DFT results

Crystal, Space group, Theory, Formation energy [eV/atom]
Li2SiH6, "P-31m, no. 162", HSE, -0.1
MnMg4O5, "P-6m2, no. 187", r2SCAN+U, -2.8
PrLi2Sb2, "P-3m1, no. 164", r2SCAN+rVV10, -0.9
AuNiO2, "P63/mmc, no. 194", r2SCAN+rVV10, -0.8
MnNb2Si2, "P4/mbm, no. 127", r²SCAN, -0.6
Ba3RbN, "P63/mmc, no. 194", r2SCAN+rVV10, -0.3
γ-AgMgSb, -, GGA-PBE, -0.2
Y6NiI10, P-1, GGA-PBE, -1.2
PdMnCs2Br6, "Fm-3m, no. 225", r2SCAN+U+rVV10, -1.3
TlYTe2, R-3m, r²SCAN, -1.3
Ir2CaP2, "P3121, no. 152", GGA-PBE, -0.9
MnSbS, P21/c, GGA-PBE, -0.3